DFT results

Within phonons at Γ and the response to a field (r²SCAN+U), Sr3Ga2P4 [C2/c] (temperature: 600, bands: hse06, carriers: electrons, doping: 19) is found to have a static relative permittivity supplied to AMSET of 16.4 and an effective polar optical phonon energy ħω_po of 30 meV.